Simulation summary

Task: estimate the DFT (PBEsol) result for a substitutional tantalum impurity at the silver site (TaAg) in CuAl2-type AgIn2 (1 in 8).
Answer: substitution energy E_sub 1.46 eV